Computed values

crystal  symmetry  functional  bulk modulus [GPa]
CoIn11Mo12O48  Cm  r²SCAN+U  195
Mg2ScSbO6  R3  r²SCAN+rVV10  175